{"formula": "hexagonal Al5Co2", "sg": "P6_3/mmc, No. 194", "case": "substitutional Ti on the Al site (next to 6 Al and 6 Co), 1 in 20", "xc": "LDA", "DOS within ~0.4 eV of EF [states/eV per atom]": 0.316}